Calculated properties

Ba2SnTe3 (P-3m1) by DFT-HSE06 → calculated energy band gap 1.9 eV
ZrPdIn2 (Cmcm) by r2SCAN+SOC → calculated energy band gap 0.0 eV
TaWS2Se2 (Cm, monoclinic), nanosheet, 3-layer stack by HSE06+D3(BJ) → calculated energy band gap 0.0 eV
CaAu2Al (R-3m), (11-20) surface, 4.5 Å film by SG4 → calculated energy band gap 0.0 eV
CaCrO3, (001) thin film, thickness: approx. 8 Å by DFT-HSE06 (remark: not the ground state; doubtful) → calculated energy band gap 0.9 eV
ZrSeTe (P63mc) by HSE06+D3(BJ) (remark: doubtful) → calculated energy band gap 0.2 eV
ScPtPdIn (F-43m, cubic) by HISS+SOC → calculated energy band gap 0.0 eV
VPd, (001) thin film, approximately 12 Å thick, with Ag on the outermost Pd sites by DFT-HSE06 → calculated energy band gap 0.0 eV
Mn3B4 (Immm, orthorhombic), (100) slab, 4.4-Å-thick slab by DFT-PBEsol (remark: doubtful) → calculated energy band gap 0.0 eV; vs measured: bulk Mn3B4 (Immm): band gap 0 eV (metallic, no gap)
InAlAsSb (Pmn21, orthorhombic), (100) slab, 19.5-Å-thick slab by HSE12 → calculated energy band gap 1.8 eV
Fe2Pd4Se3S (Cm, monoclinic) by HSE12s → calculated energy band gap 0.0 eV
Sc2Ir3Zn (P-3m1, trigonal), (10-10) slab, 11.5-Å-thick slab by DFT-r2SCAN → calculated energy band gap 0.0 eV
W2Al5 (P4/mbm, tetragonal), (100) slab, 4.6-Å-thick slab by vdW-DF-cx → calculated energy band gap 0.0 eV
AgCuNiSn (R-3m, rhombohedral) by DFT-PBEsol → calculated energy band gap 0.0 eV
CrB-type ScGa, (100) slab, 15.8-Å-thick slab by HISS → calculated energy band gap 0.0 eV
Tl2HgSnTe4 (I-42m, tetragonal), (100) slab, 4.2-Å-thick slab by DFT-HSE06 → calculated energy band gap 1.2 eV
La2Pd6Zn (P-3m1), (10-11) surface, 7.6 Å film by BEEF-vdW → calculated energy band gap 0.0 eV
HfCoSi (I4/mmm), (100) surface, 5.5 Å film by r2SCAN+rVV10 → calculated energy band gap 0.0 eV
V4CuAgGa2 (Pm, monoclinic) by DFT-HSE06 → calculated energy band gap 0.0 eV
Ta2Mo (C2/m, monoclinic), (100) slab, 12.0-Å-thick slab by DFT-HSE06 → calculated energy band gap 0.0 eV
Pb6S5 (C2/m, monoclinic), (110) slab, 17.6-Å-thick slab by DFT-HSE06 → calculated energy band gap 0.0 eV
PbGeSe2 (Cm, monoclinic) by HISS+SOC → calculated energy band gap 0.6 eV
FePt3 (P63/mmc, hexagonal), (10-11) slab, 9.7-Å-thick slab by PBEsol+DMFT → calculated energy band gap 0.0 eV
V3Ga2 (P4/mbm, tetragonal), (100) slab, 13.0-Å-thick slab by BEEF-vdW → calculated energy band gap 0.0 eV